{"compound": "cubic perovskite SnPbO₃", "method": "PBE", "remark": "doubtful", "hole effective mass mh* harmonically averaged over directions [m_e]": 1.495}
{"compound": "InScY₂N₄", "space_group": "R3m", "system": "+0.5% biaxial strain in the (11-20) plane", "method": "PBE", "hole effective mass mh* harmonically averaged over directions [m_e]": 0.441, "energy relative to the unstrained structure [meV/atom]": 0.669, "direction-averaged in-plane stress σip (positive for tension) [GPa]": 1.730}
{"compound": "paraelectric LiNbO3", "space_group": "R-3c", "method": "GLLB-SC", "remark": "doubtful", "hole effective mass mh* harmonically averaged over directions [m_e]": 2.157}
{"compound": "InTe", "space_group": "P6̄m2", "system": "-0.75% biaxial strain in the (0001) plane", "method": "PBE+D3(BJ)", "hole effective mass mh* harmonically averaged over directions [m_e]": 0.109, "energy relative to the unstrained structure [meV/atom]": 1.018, "direction-averaged in-plane stress σip (positive for tension) [GPa]": -0.477, "expt.": "unstrained InTe (tetragonal, I4/mcm): hole mass 0.26 m_e"}
{"compound": "Na₂CO₃", "space_group": "C2/m", "system": "+3% biaxial strain in the (001) plane, other dimensions held", "method": "PBEsol", "remark": "doubtful", "hole effective mass mh* harmonically averaged over directions [m_e]": 3.267}
{"compound": "Sn₃SiS₂Se₆", "space_group": "P3̄m1", "system": "on the lattice of Sn3GeS2Se6", "method": "PBE+D3(BJ)", "remark": "doubtful: the gap is so narrow that the bands may be inverted", "hole effective mass mh* harmonically averaged over directions [m_e]": 0.742}
{"compound": "LiCsSO", "space_group": "P3m1", "system": "on the lattice of RbLiSO", "method": "PBE+SOC", "remark": "doubtful", "hole effective mass mh* harmonically averaged over directions [m_e]": 4.401}
{"compound": "TiSiN2O", "space_group": "Cc", "method": "revPBE", "remark": "doubtful", "hole effective mass mh* harmonically averaged over directions [m_e]": 2.388}
{"compound": "ordered PbS₀.₃₇₅Se₀.₆₂₅", "space_group": "Pm", "system": "-1.6% biaxial strain in the (001) plane", "method": "rev-vdW-DF2", "remark": "doubtful: the gap is so narrow that the bands may be inverted", "hole effective mass mh* harmonically averaged over directions [m_e]": 0.144}
{"compound": "Ta₃SbO₁₀", "space_group": "Pmm2", "method": "PBEsol", "hole effective mass mh* harmonically averaged over directions [m_e]": 1.905}
{"compound": "stishovite (SiO₂)", "space_group": "P4₂/mnm", "method": "PBE", "hole effective mass mh* harmonically averaged over directions [m_e]": 1.258}
{"compound": "InScYN₃", "space_group": "Imm2", "system": "+3.6% shear strain between [001] and [100]", "method": "PBEsol", "remark": "doubtful", "hole effective mass mh* harmonically averaged over directions [m_e]": 0.612}
{"compound": "V₂O₅", "space_group": "P1̄", "system": "+1% biaxial strain in the (100) plane", "method": "PBE+D3(BJ)", "remark": "doubtful", "hole effective mass mh* harmonically averaged over directions [m_e]": 2.264}
{"compound": "CdBaN₂C₂S₂Cl₂", "space_group": "Pm", "method": "PBEsol", "remark": "doubtful", "hole effective mass mh* harmonically averaged over directions [m_e]": 2.857}
{"compound": "ZrHfN₂Br₂", "system": "2D slab, +1.5% uniaxial strain in its plane, at right angles to a shortest lattice vector", "method": "PBE", "hole effective mass mh* harmonically averaged over directions [m_e]": 1.522}
{"compound": "Ti₂BiLiO₆", "space_group": "Pmm2", "system": "+2.4% uniaxial strain along [100]", "method": "PBE", "remark": "doubtful", "hole effective mass mh* harmonically averaged over directions [m_e]": 1.397}
{"compound": "Nb2O5", "space_group": "Pmmn", "method": "rev-vdW-DF2", "hole effective mass mh* harmonically averaged over directions [m_e]": 2.209}
{"compound": "MgGeO₂", "space_group": "P4/nmm", "method": "rVV10", "hole effective mass mh* harmonically averaged over directions [m_e]": 1.156}
{"compound": "rutile HfO2", "space_group": "P42/mnm", "system": "-0.8% biaxial strain in the (001) plane", "method": "PBEsol", "hole effective mass mh* harmonically averaged over directions [m_e]": 1.892, "energy relative to the unstrained structure [meV/atom]": 2.082, "direction-averaged in-plane stress σip (positive for tension) [GPa]": -3.127}
{"compound": "ZnSn₂O₃", "space_group": "Cmm2", "system": "at 3 GPa", "method": "PBE+D3(BJ)", "remark": "doubtful: the gap is so narrow that the bands may be inverted", "hole effective mass mh* harmonically averaged over directions [m_e]": 0.264}
{"compound": "ScAgO₂", "space_group": "I4₁/amd", "method": "LDA (VWN)", "remark": "doubtful: the gap is so narrow that the bands may be inverted", "hole effective mass mh* harmonically averaged over directions [m_e]": 1.243}
{"compound": "ordered Ge₁.₅Si₁.₅N₄", "space_group": "R3", "method": "LDA", "remark": "doubtful", "hole effective mass mh* harmonically averaged over directions [m_e]": 1.465}
{"compound": "SnZr₂Pb₃O₉", "space_group": "Pm", "method": "rSCAN", "hole effective mass mh* harmonically averaged over directions [m_e]": 0.817}
{"compound": "BaCaTi2O6", "space_group": "Amm2", "method": "TPSS", "hole effective mass mh* harmonically averaged over directions [m_e]": 1.308}